Simulation summary

Within DFT (LDA), C3Si2 [R3m] is found to have a computed band gap of 0.3 eV.

Within DFT (LDA), TeSe3 [P4/mmm] (-0.8% strain applied along the [001] axis) is found to have a lowest q = 0 optical phonon frequency ν_opt (minus sign if imaginary) of 63.91 cm-1.